DFT results

formula  case  theory  remark  lowest segregation energy, referenced to a substitutional site in bulk NiSi₂ (negative values favour segregation) [eV]
Mn_Si substitution at the CSL Σ5 (210)[001] symmetric tilt boundary in CaF2-structured NiSi₂  one solute atom per 1.30 nm²  PBEsol  not checked against measurements  -0.03